Computed values

1. tetragonal Mg4Zr5 (I4/mmm): EAM (force field) elastic stiffness constant C44 54.63 GPa, Poisson's ratio from the Hill-averaged bulk and shear moduli 0.353, polycrystalline P-wave velocity 5.615 km/s, isotropic aggregate V_S 2.675 km/s, elastic Debye temperature θ_D 320.6 K
2. tetragonal AgCuTeO (P4/nmm): MACE-MPA-0 (machine-learned potential) elastic stiffness constant C44 8.40 GPa, Poisson's ratio from the Hill-averaged bulk and shear moduli 0.343, polycrystalline P-wave velocity 3.221 km/s, isotropic aggregate V_S 1.575 km/s, elastic Debye temperature θ_D 193.9 K